Relaxed structures from a DFT study of a Ge dangling bond (backed by three O) near the interface of nitrided GeO2 on Ge(001)

They can include metastable forms and reference structures, such as a clean host or a free molecule. Learned potentials proposed many of the starting structures, and made any amorphous part.

A reaction's end (Ge125H5N8O57, net moment 1 μB), relaxed in r2SCAN:
195
Lattice="11.3532 0 0 0 11.3532 0 0.4159 -0.037 28.0251" pbc="T T T"
O 5.577 11.3 0.057
O 5.693 5.486 0.159
O 0.168 6.129 0.197
Ge 1.203 0.973 0.837
Ge 6.966 6.576 0.807
Ge 4.522 10.057 0.814
Ge 10.672 10.611 0.937
Ge 4.494 4.422 0.966
Ge 1.501 7.053 1.037
Ge 9.572 3.596 1.087
Ge 7.733 1.925 1.208
Ge 5.898 8.463 2.087
Ge 0.183 2.748 2.227
Ge 0.158 8.688 2.224
Ge 2.958 11.314 2.245
Ge 8.817 0.059 2.312
Ge 5.814 2.855 2.343
Ge 8.627 5.548 2.267
Ge 2.965 5.663 2.381
Ge 10.078 7.116 3.557
Ge 7.327 9.885 3.56
Ge 4.391 1.379 3.664
Ge 1.553 4.184 3.689
Ge 4.444 7.153 3.663
Ge 10.16 1.432 3.816
Ge 7.211 4.267 3.807
Ge 1.615 9.914 3.759
Ge 0.131 5.671 5.022
Ge 5.866 11.292 5.009
Ge 2.978 2.788 5.107
Ge 5.814 5.728 5.142
Ge 3.032 8.5 5.136
Ge 8.681 8.487 5.05
Ge 8.676 2.84 5.162
Ge 0.202 11.34 5.172
Ge 7.25 1.367 6.494
Ge 4.389 4.249 6.505
Ge 10.093 4.291 6.525
Ge 1.577 7.043 6.489
Ge 7.26 7.13 6.532
Ge 4.456 9.933 6.515
Ge 10.098 9.9 6.512
Ge 1.588 1.407 6.581
Ge 0.14 2.843 7.942
Ge 5.824 2.809 7.886
Ge 2.979 5.647 7.944
Ge 8.672 5.697 7.924
Ge 0.171 8.474 7.903
Ge 3.018 11.324 7.935
Ge 8.676 11.33 7.925
Ge 5.834 8.516 7.96
Ge 4.415 1.404 9.333
Ge 7.234 4.259 9.29
Ge 10.101 7.096 9.345
Ge 1.6 9.878 9.334
Ge 10.073 1.418 9.37
Ge 1.564 4.236 9.373
Ge 4.401 7.077 9.374
Ge 7.264 9.934 9.359
Ge 5.829 0 10.745
Ge 8.62 2.884 10.743
Ge 0.165 11.29 10.721
Ge 2.989 2.793 10.757
Ge 5.834 5.636 10.757
Ge 11.511 5.686 10.763
Ge 2.988 8.487 10.82
Ge 8.677 8.503 10.755
Ge 1.59 1.325 12.15
Ge 7.173 1.482 12.147
Ge 4.411 4.206 12.171
Ge 10.041 4.323 12.16
Ge 1.554 7.057 12.246
Ge 7.264 7.076 12.165
Ge 4.457 9.929 12.201
Ge 10.109 9.895 12.173
Ge 8.643 0.057 13.423
Ge 11.449 2.786 13.407
Ge 3.008 5.583 13.592
Ge 5.878 8.482 13.601
Ge 3.048 11.325 13.639
Ge 5.737 2.797 13.685
Ge 8.671 5.761 13.67
Ge 11.446 8.448 13.674
Ge 10.017 1.453 14.849
Ge 1.494 4.089 14.855
Ge 7.324 10.027 14.897
Ge 7.248 4.247 14.97
Ge 4.434 7.043 14.986
Ge 1.605 9.877 14.987
Ge 4.346 1.371 15.235
Ge 9.971 7.197 15.289
Ge 11.527 0.087 16.148
Ge 0.308 5.678 16.243
Ge 8.7 2.882 16.314
Ge 2.723 8.115 16.336
Ge 5.99 5.783 16.39
Ge 2.491 2.543 16.502
Ge 9.028 9.263 16.491
Ge 5.936 11.274 16.471
O 1.658 6.745 16.602
O 7.212 7.006 16.912
N 1.183 1.328 17.19
H 9.62 3.715 17.199
N 10.413 10.332 17.208
O 4.931 10.213 17.501
Ge 7.204 1.608 17.724
O 11.498 4.768 17.799
N 2.932 3.622 18.004
O 5.374 5.261 17.975
O 3.161 8.212 18.048
O 5.673 2.463 18.077
N 8.023 9.404 18.093
Ge 7.288 7.782 18.49
Ge 4.669 3.786 18.591
Ge 4.515 9.029 18.717
Ge 1.519 0.645 18.831
Ge 1.531 4.459 18.845
Ge 11.087 9.617 18.78
O 1.363 10.242 18.824
O 11.169 7.875 18.877
O 5.723 7.878 19.216
O 3.177 0.964 19.261
N 8.18 1.151 19.282
Ge 8.432 10.659 19.401
O 8.358 6.914 19.533
O 1.857 5.997 19.613
O 8.494 4.056 19.803
O 0.386 0.96 20.123
O 9.998 10.184 20.059
Ge 0.452 6.874 20.173
O 0.966 3.607 20.26
O 4.799 3.81 20.346
O 4.118 9.707 20.269
Ge 3.887 0.025 20.561
Ge 8.436 2.464 20.6
Ge 8.821 5.611 20.557
O 7.297 10.161 20.673
O 5.385 0.874 20.794
O 10.523 5.871 20.869
Ge 11.617 2.332 21.179
Ge 5.376 2.523 21.388
O 1.104 7.883 21.436
O 9.907 2.423 21.576
O 7.092 2.656 21.757
O 2.849 0.112 21.948
O 7.873 5.698 22.059
Ge 7.79 10.018 22.297
O 8.396 8.428 22.589
O 1.2 2.25 22.678
O 4.202 2.568 22.715
O 8.659 -0.029 23.018
Ge 2.783 1.535 22.965
Ge 7.456 7.034 23.084
Ge 1.499 7.436 23.066
O 5.756 7.617 23.081
O 1.669 5.659 23.209
H 5.817 9.188 23.247
O 6.155 10.144 23.212
O 3.051 8.133 23.517
O 11.545 8.26 23.91
H 6.297 10.557 24.128
Ge 4.438 7.366 24.262
O 3.008 0.841 24.546
O 4.223 5.655 24.508
Ge 2.546 5.112 24.661
Ge 8.786 0.062 24.789
O 7.701 6.822 24.767
O 9.543 1.577 25.154
O 2.679 3.443 25.151
Ge 11.148 9.331 25.23
O 9.451 9.855 25.239
O 0.488 10.947 25.181
O 7.057 0.02 25.312
H 7.138 4.074 25.384
N 8.123 4.186 25.59
O 10.359 5.886 25.646
O 4.893 8.239 25.704
Ge 2.07 0.037 25.785
O 1.814 6.215 25.788
Ge 8.624 5.883 25.915
O 5.088 1.906 26.104
O 2.633 9.784 26.142
Ge 8.945 2.768 26.342
Ge 3.48 2.568 26.515
Ge 11.654 6.587 26.571
O 11.416 8.337 26.646
Ge 6.401 0.925 26.736
Ge 3.856 8.864 27.017
N 2.289 1.275 27.102
O 10.25 3.438 27.306
N 7.824 1.801 27.39
O 8.365 6.818 27.37
H 10.495 10.33 27.581
O 3.771 3.773 27.744
O 3.05 7.513 27.783

A reaction's end (Ge125H5N8O57, net moment 1 μB), relaxed in r2SCAN:
195
Lattice="11.3532 0 0 0 11.3532 0 0.4159 -0.037 28.0251" pbc="T T T"
O 5.676 5.49 0.177
O 0.315 6.237 0.16
O 5.319 0.185 0.287
Ge 6.936 6.62 0.775
Ge 1.185 0.974 0.879
Ge 4.486 4.422 0.987
Ge 1.652 7.171 0.958
Ge 4.363 10.182 1.009
Ge 10.664 10.623 0.967
Ge 9.534 3.605 1.055
Ge 7.698 1.953 1.238
Ge 5.87 8.534 2.083
Ge 0.163 2.798 2.199
Ge 8.62 5.597 2.232
Ge 0.234 8.723 2.219
Ge 8.817 0.099 2.341
Ge 2.879 0.092 2.437
Ge 5.814 2.897 2.399
Ge 2.998 5.73 2.375
Ge 10.104 7.153 3.523
Ge 7.327 9.916 3.571
Ge 1.553 4.242 3.655
Ge 4.468 7.201 3.676
Ge 4.391 1.475 3.762
Ge 10.169 1.482 3.821
Ge 7.228 4.329 3.814
Ge 1.583 9.954 3.843
Ge 0.139 5.715 5.017
Ge 8.714 8.532 5.047
Ge 5.876 11.334 5.035
Ge 0.177 0.037 5.221
Ge 2.974 2.895 5.151
Ge 8.689 2.893 5.165
Ge 5.834 5.785 5.161
Ge 3.049 8.538 5.159
Ge 7.266 1.414 6.503
Ge 4.405 4.324 6.54
Ge 10.109 4.333 6.531
Ge 1.588 7.081 6.495
Ge 7.29 7.178 6.538
Ge 10.092 9.942 6.547
Ge 4.469 9.972 6.535
Ge 1.596 1.463 6.594
Ge 3.036 0.025 7.947
Ge 5.837 2.855 7.897
Ge 8.696 5.742 7.937
Ge 0.186 8.514 7.914
Ge 8.676 0.02 7.952
Ge 0.159 2.897 7.966
Ge 2.992 5.707 7.974
Ge 5.862 8.561 7.973
Ge 4.437 1.447 9.346
Ge 7.256 4.298 9.298
Ge 1.621 9.918 9.338
Ge 10.089 1.459 9.381
Ge 1.588 4.28 9.393
Ge 4.425 7.127 9.391
Ge 10.125 7.133 9.359
Ge 7.277 9.973 9.383
Ge 0.188 11.331 10.728
Ge 5.845 0.038 10.761
Ge 3.017 2.836 10.771
Ge 8.641 2.923 10.758
Ge 0.181 5.725 10.779
Ge 5.861 5.676 10.767
Ge 3.013 8.534 10.833
Ge 8.699 8.538 10.766
Ge 1.619 1.361 12.151
Ge 7.197 1.51 12.158
Ge 4.441 4.245 12.183
Ge 10.067 4.359 12.17
Ge 7.294 7.106 12.179
Ge 10.131 9.927 12.176
Ge 4.482 9.964 12.214
Ge 1.584 7.09 12.256
Ge 8.672 0.087 13.435
Ge 11.473 2.815 13.406
Ge 3.074 0.005 13.644
Ge 3.049 5.625 13.612
Ge 5.906 8.511 13.611
Ge 5.77 2.833 13.694
Ge 8.699 5.785 13.689
Ge 11.473 8.481 13.678
Ge 1.532 4.105 14.845
Ge 10.048 1.484 14.853
Ge 7.354 10.047 14.902
Ge 7.286 4.258 14.991
Ge 4.483 7.074 15.017
Ge 1.631 9.909 14.982
Ge 4.385 1.394 15.233
Ge 10.002 7.224 15.298
Ge 11.551 0.11 16.145
Ge 0.35 5.692 16.233
Ge 8.732 2.885 16.343
Ge 2.747 8.155 16.329
Ge 6.045 5.797 16.413
Ge 2.531 2.556 16.496
O 1.713 6.754 16.549
Ge 9.043 9.279 16.505
Ge 5.973 11.299 16.476
O 7.302 6.975 16.94
N 1.212 1.35 17.179
H 9.664 3.73 17.202
N 10.429 10.357 17.183
O 4.923 10.234 17.451
Ge 7.247 1.596 17.764
O 11.563 4.758 17.774
O 5.706 2.462 18.049
N 2.994 3.65 17.964
O 5.428 5.261 17.985
O 3.122 8.294 18.046
N 8.059 9.392 18.108
Ge 7.307 7.782 18.513
Ge 4.717 3.784 18.593
Ge 4.517 9.068 18.691
Ge 1.503 0.678 18.838
Ge 1.597 4.465 18.832
O 11.167 7.89 18.76
Ge 11.078 9.641 18.766
O 1.349 10.275 18.826
O 5.688 7.866 19.117
O 3.165 0.983 19.262
N 8.188 1.12 19.322
Ge 8.412 10.617 19.487
O 1.904 6.028 19.557
O 8.416 4.008 19.731
O 8.264 6.918 19.657
Ge 0.436 6.854 20.037
O 0.331 1.002 20.091
O 10.01 10.164 20.067
O 1.16 3.542 20.244
O 4.815 3.815 20.344
O 4.14 9.736 20.256
Ge 8.858 5.532 20.497
O 10.594 5.67 20.533
Ge 3.886 0.057 20.564
Ge 8.419 2.458 20.611
O 7.182 10.101 20.604
O 5.381 0.906 20.774
Ge 11.628 2.372 21.163
Ge 5.373 2.539 21.414
O 0.867 7.836 21.395
O 9.918 2.512 21.549
O 7.088 2.68 21.777
O 2.826 0.102 21.938
O 8.247 5.585 22.139
H 5.03 9.412 22.257
Ge 7.24 9.903 22.33
O 8.165 8.433 22.535
O 1.187 2.248 22.673
O 4.174 2.557 22.712
O 5.764 6.912 22.692
O 5.59 9.853 22.915
Ge 2.764 1.519 22.963
Ge 7.495 6.902 23.003
Ge 1.379 7.353 22.985
O 3.061 7.862 23.116
O 8.11 11.216 23.094
O 1.312 5.586 23.272
Ge 4.414 6.965 23.787
O 11.591 8.322 23.901
O 3.99 5.294 24.094
O 2.969 0.908 24.574
Ge 2.35 5.034 24.628
O 7.763 6.812 24.707
Ge 8.485 11.299 24.81
O 9.289 1.474 25.124
H 7.208 4.097 25.205
Ge 11.104 9.378 25.195
O 9.415 9.849 25.186
O 2.423 3.436 25.345
O 4.8 7.615 25.345
O 0.515 10.953 25.283
N 8.142 4.188 25.586
O 6.923 11.185 25.637
O 10.4 5.878 25.715
O 1.889 6.313 25.748
Ge 2.141 -0.035 25.792
Ge 8.644 5.887 25.884
O 2.815 9.711 25.903
O 5.035 1.961 26.128
Ge 8.858 2.71 26.326
Ge 11.71 6.663 26.537
Ge 4.042 8.634 26.532
Ge 3.417 2.556 26.568
O 11.426 8.398 26.621
Ge 6.285 0.941 26.854
H 5.299 9.368 26.975
N 2.349 1.153 27.173
O 10.203 3.334 27.291
O 8.338 6.825 27.343
N 7.705 1.876 27.459
H 10.491 10.332 27.616
O 3.711 3.727 27.845
O 3.317 7.7 27.835

A reaction's end (Ge125H5N8O57, net moment 1 μB), relaxed in r2SCAN:
195
Lattice="11.3532 0 0 0 11.3532 0 0.4159 -0.037 28.0251" pbc="T T T"
O 5.533 0.049 0.187
O 5.677 5.467 0.178
O 0.175 6.183 0.201
Ge 6.966 6.556 0.782
Ge 4.518 10.051 0.781
Ge 1.19 0.948 0.856
Ge 10.654 10.594 0.948
Ge 4.488 4.405 0.992
Ge 1.525 7.082 1.019
Ge 9.566 3.575 1.053
Ge 7.719 1.934 1.208
Ge 5.895 8.456 2.062
Ge 0.171 2.739 2.218
Ge 8.631 5.533 2.246
Ge 0.173 8.686 2.24
Ge 2.951 11.275 2.243
Ge 8.807 0.068 2.32
Ge 5.818 2.854 2.373
Ge 2.963 5.675 2.381
Ge 10.074 7.105 3.544
Ge 7.319 9.876 3.548
Ge 4.381 1.36 3.657
Ge 1.548 4.18 3.671
Ge 4.449 7.154 3.656
Ge 10.155 1.434 3.818
Ge 7.221 4.272 3.813
Ge 1.611 9.914 3.78
Ge 0.13 5.666 5.02
Ge 8.681 8.482 5.046
Ge 5.864 11.285 5.01
Ge 2.975 2.783 5.1
Ge 5.819 5.734 5.142
Ge 3.04 8.498 5.14
Ge 8.68 2.842 5.169
Ge 0.197 11.344 5.181
Ge 7.252 1.362 6.492
Ge 4.393 4.245 6.496
Ge 10.096 4.289 6.531
Ge 1.582 7.038 6.483
Ge 7.261 7.129 6.536
Ge 4.459 9.929 6.522
Ge 10.097 9.895 6.511
Ge 1.587 1.409 6.585
Ge 5.826 2.808 7.886
Ge 2.984 5.641 7.943
Ge 8.678 5.699 7.931
Ge 0.173 8.469 7.902
Ge 3.025 11.33 7.941
Ge 8.676 11.323 7.929
Ge 0.151 2.851 7.957
Ge 5.843 8.518 7.971
Ge 4.422 1.406 9.338
Ge 7.238 4.255 9.294
Ge 10.107 7.093 9.349
Ge 1.604 9.876 9.332
Ge 10.075 1.416 9.371
Ge 1.576 4.238 9.385
Ge 4.406 7.073 9.377
Ge 7.271 9.931 9.372
Ge 0.174 11.294 10.726
Ge 5.836 0.002 10.751
Ge 3.004 2.796 10.768
Ge 8.626 2.881 10.752
Ge 5.843 5.637 10.767
Ge 0.163 5.686 10.768
Ge 2.995 8.488 10.824
Ge 8.687 8.499 10.765
Ge 1.602 1.328 12.154
Ge 7.178 1.476 12.16
Ge 4.423 4.206 12.186
Ge 10.049 4.321 12.166
Ge 1.557 7.056 12.249
Ge 7.275 7.074 12.18
Ge 4.468 9.93 12.202
Ge 10.117 9.893 12.178
Ge 8.653 0.052 13.433
Ge 11.455 2.784 13.413
Ge 3.017 5.591 13.6
Ge 5.889 8.487 13.612
Ge 3.062 11.326 13.644
Ge 5.755 2.802 13.708
Ge 8.679 5.752 13.689
Ge 11.461 8.454 13.686
Ge 10.026 1.448 14.854
Ge 1.498 4.095 14.854
Ge 7.33 10.032 14.914
Ge 7.269 4.234 15.008
Ge 4.445 7.046 14.99
Ge 1.627 9.879 14.995
Ge 4.357 1.368 15.251
Ge 9.97 7.208 15.296
Ge 11.534 0.078 16.145
Ge 0.317 5.693 16.24
Ge 8.711 2.845 16.35
Ge 6 5.792 16.396
Ge 2.748 8.129 16.355
Ge 2.493 2.545 16.505
Ge 9.017 9.265 16.522
Ge 5.945 11.27 16.505
O 1.679 6.752 16.563
O 7.192 7.039 16.899
N 1.179 1.333 17.175
H 9.652 3.682 17.208
N 10.426 10.313 17.183
O 4.937 10.137 17.443
Ge 7.214 1.582 17.787
O 11.507 4.771 17.779
O 5.696 2.51 18.006
N 2.933 3.621 17.999
O 5.341 5.283 17.96
O 3.158 8.215 18.067
N 8.049 9.378 18.132
Ge 7.294 7.762 18.512
Ge 4.673 3.793 18.587
Ge 4.528 9.021 18.735
Ge 1.514 0.648 18.822
Ge 1.53 4.46 18.843
Ge 11.069 9.627 18.785
O 1.348 10.25 18.795
O 11.19 7.884 18.873
O 3.185 0.947 19.201
O 5.717 7.848 19.218
N 8.171 1.117 19.334
O 8.358 6.795 19.461
Ge 8.389 10.607 19.521
O 1.875 5.999 19.59
O 8.56 3.994 19.795
O 0.385 0.969 20.11
O 10.007 10.189 20.072
O 0.944 3.603 20.24
Ge 0.482 6.889 20.171
O 4.811 3.829 20.335
O 4.12 9.735 20.264
Ge 3.898 0.059 20.54
Ge 8.868 5.559 20.547
Ge 8.435 2.433 20.641
O 5.378 0.941 20.708
O 7.174 10.101 20.658
O 10.568 5.862 20.837
Ge 11.606 2.332 21.179
Ge 5.377 2.548 21.398
O 1.162 7.887 21.427
O 9.907 2.381 21.615
O 7.084 2.685 21.779
O 2.801 0.164 21.886
O 7.985 5.592 22.071
O 8.392 8.37 22.414
Ge 7.347 9.853 22.395
O 1.197 2.284 22.669
O 4.188 2.593 22.709
Ge 2.773 1.557 22.947
Ge 7.529 6.989 23.018
O 5.799 7.366 22.959
O 8.354 11.237 22.986
Ge 1.569 7.471 23.065
O 1.705 5.697 23.251
O 5.154 10.808 23.315
H 4.404 10.211 23.448
O 3.145 8.149 23.483
O 11.613 8.297 23.904
Ge 4.558 7.347 24.184
H 5.555 10.965 24.188
O 2.924 0.902 24.552
O 4.246 5.665 24.569
Ge 8.605 -0.007 24.712
Ge 2.573 5.162 24.713
O 7.79 6.841 24.722
O 9.405 1.499 25.119
O 2.646 3.492 25.229
H 7.221 4.071 25.167
Ge 11.09 9.35 25.193
O 9.4 9.842 25.197
O 0.445 10.96 25.23
O 6.956 11.316 25.429
N 8.15 4.176 25.554
O 10.394 5.857 25.669
O 4.949 8.222 25.661
Ge 2.033 0.043 25.785
O 1.845 6.283 25.831
Ge 8.648 5.871 25.871
O 5.026 1.881 26.142
O 2.689 9.806 26.063
Ge 8.912 2.725 26.299
Ge 3.438 2.569 26.55
Ge 11.659 6.63 26.564
O 11.376 8.369 26.626
Ge 6.364 0.935 26.788
Ge 3.904 8.875 26.934
N 2.249 1.258 27.13
O 10.228 3.374 27.283
N 7.765 1.861 27.417
O 8.368 6.773 27.356
H 10.472 10.3 27.601
O 3.728 3.723 27.834
O 3.109 7.582 27.823

A reaction's end (Ge125H5N8O57, net moment 1 μB), relaxed in r2SCAN:
195
Lattice="11.3532 0 0 0 11.3532 0 0.4159 -0.037 28.0251" pbc="T T T"
O 5.09 0.37 0.113
O 5.636 5.48 0.177
O 0.158 6.181 0.199
H 7.513 9.522 0.432
Ge 6.975 6.514 0.75
Ge 4.535 10.124 0.709
Ge 1.234 0.92 0.862
Ge 4.46 4.405 0.999
Ge 1.505 7.073 1.035
Ge 10.658 10.609 0.968
Ge 9.556 3.567 1.055
Ge 7.698 1.933 1.21
Ge 6.502 8.88 1.423
Ge 0.195 2.739 2.195
Ge 0.147 8.675 2.247
Ge 8.599 5.506 2.281
Ge 2.962 11.205 2.278
Ge 8.84 0.11 2.366
Ge 5.797 2.846 2.379
Ge 2.953 5.679 2.404
Ge 7.353 9.885 3.536
Ge 10.058 7.086 3.552
Ge 4.374 1.335 3.659
Ge 1.546 4.167 3.678
Ge 4.403 7.104 3.748
Ge 10.189 1.478 3.83
Ge 7.2 4.241 3.841
Ge 1.585 9.882 3.804
Ge 0.123 5.65 5.026
Ge 8.669 8.464 5.047
Ge 5.859 11.255 5
Ge 2.971 2.762 5.103
Ge 8.681 2.834 5.19
Ge 5.812 5.704 5.182
Ge 3.01 8.483 5.183
Ge 0.189 11.342 5.191
Ge 7.252 1.33 6.49
Ge 4.38 4.21 6.523
Ge 1.558 7.011 6.515
Ge 4.454 9.917 6.533
Ge 10.085 9.884 6.513
Ge 1.586 1.395 6.599
Ge 10.091 4.282 6.551
Ge 7.258 7.118 6.551
Ge 5.832 2.778 7.897
Ge 8.679 5.697 7.949
Ge 0.158 8.464 7.917
Ge 8.675 11.308 7.94
Ge 0.152 2.842 7.968
Ge 2.98 5.624 7.961
Ge 5.84 8.508 7.982
Ge 3.03 11.322 7.955
Ge 7.239 4.242 9.298
Ge 1.604 9.866 9.339
Ge 4.425 1.391 9.357
Ge 10.076 1.404 9.379
Ge 1.574 4.224 9.403
Ge 4.406 7.061 9.386
Ge 10.104 7.088 9.372
Ge 7.271 9.92 9.384
Ge 0.18 11.287 10.734
Ge 5.843 -0.009 10.767
Ge 3.01 2.788 10.781
Ge 8.632 2.875 10.758
Ge 5.848 5.627 10.773
Ge 0.169 5.681 10.783
Ge 2.998 8.48 10.832
Ge 8.686 8.495 10.782
Ge 1.608 1.319 12.164
Ge 7.187 1.473 12.167
Ge 4.429 4.201 12.196
Ge 10.054 4.315 12.176
Ge 7.277 7.066 12.189
Ge 4.473 9.92 12.213
Ge 10.124 9.889 12.186
Ge 1.567 7.05 12.262
Ge 8.667 0.054 13.441
Ge 11.466 2.781 13.42
Ge 3.031 5.588 13.615
Ge 5.896 8.48 13.622
Ge 5.765 2.8 13.713
Ge 8.687 5.75 13.696
Ge 11.471 8.451 13.693
Ge 3.072 11.321 13.652
Ge 10.041 1.448 14.866
Ge 1.511 4.089 14.863
Ge 7.345 10.029 14.915
Ge 7.276 4.235 15.012
Ge 4.461 7.042 15.01
Ge 1.636 9.876 15.002
Ge 4.371 1.365 15.253
Ge 9.987 7.201 15.302
Ge 11.555 0.081 16.157
Ge 0.332 5.686 16.25
Ge 8.723 2.854 16.351
Ge 6.02 5.788 16.416
Ge 2.756 8.125 16.36
Ge 2.512 2.542 16.513
Ge 9.043 9.263 16.513
Ge 5.963 11.272 16.504
O 1.692 6.746 16.577
O 7.236 7.012 16.926
N 1.205 1.328 17.192
H 9.656 3.691 17.218
N 10.445 10.314 17.192
O 4.941 10.155 17.45
Ge 7.227 1.592 17.782
O 11.522 4.765 17.791
O 5.704 2.497 18.037
N 2.951 3.619 18.004
O 5.368 5.276 17.983
O 3.168 8.219 18.074
N 8.063 9.393 18.113
Ge 7.318 7.778 18.519
Ge 4.685 3.79 18.603
Ge 4.54 9.027 18.729
Ge 1.541 0.644 18.839
Ge 11.097 9.619 18.786
O 1.375 10.245 18.804
Ge 1.548 4.454 18.852
O 11.213 7.878 18.87
O 3.209 0.947 19.236
O 5.733 7.858 19.209
N 8.199 1.14 19.327
O 8.379 6.874 19.53
Ge 8.43 10.63 19.481
O 1.897 5.993 19.597
O 8.552 4.036 19.813
O 0.41 0.954 20.128
O 10.025 10.183 20.068
O 0.973 3.588 20.247
Ge 0.504 6.884 20.173
O 4.151 9.73 20.272
O 4.805 3.823 20.352
Ge 3.925 0.054 20.57
Ge 8.448 2.462 20.638
Ge 8.882 5.595 20.572
O 7.193 10.123 20.594
O 5.407 0.933 20.759
O 10.592 5.849 20.827
Ge 11.627 2.324 21.189
Ge 5.386 2.555 21.421
O 1.153 7.881 21.44
O 9.922 2.387 21.606
O 7.099 2.711 21.778
O 2.86 0.131 21.935
O 8.037 5.671 22.11
Ge 7.248 9.984 22.325
H 5.049 9.439 22.411
O 8.155 8.501 22.553
O 1.214 2.258 22.678
O 4.2 2.58 22.732
O 5.603 10.052 22.916
Ge 2.79 1.536 22.975
O 5.708 7.202 22.976
Ge 7.448 7.005 23.072
Ge 1.521 7.45 23.087
O 8.165 11.278 23.062
O 1.609 5.673 23.277
O 3.107 8.094 23.486
O 11.57 8.309 23.898
Ge 4.49 7.29 24.226
O 2.957 0.883 24.576
O 4.17 5.601 24.584
Ge 2.49 5.145 24.735
O 7.795 6.838 24.756
Ge 8.512 11.311 24.786
H 7.269 4.015 25.036
O 9.378 1.436 25.153
Ge 11.068 9.36 25.197
O 9.373 9.825 25.169
O 0.442 10.961 25.237
O 2.52 3.484 25.274
N 8.191 4.118 25.442
O 10.431 5.833 25.608
O 6.921 11.258 25.567
O 4.917 8.121 25.708
Ge 2.047 0.011 25.789
Ge 8.686 5.798 25.82
O 1.835 6.335 25.835
O 5.05 2.093 26.015
O 2.628 9.748 26.087
Ge 8.892 2.698 26.297
Ge 3.425 2.583 26.54
Ge 11.634 6.638 26.564
O 11.316 8.369 26.631
Ge 6.271 1.044 26.742
Ge 3.886 8.859 26.939
N 2.288 1.224 27.135
O 10.191 3.385 27.28
N 7.706 1.902 27.426
O 8.472 6.577 27.372
H 10.465 10.318 27.626
O 3.685 3.704 27.869
O 3.124 7.582 27.885
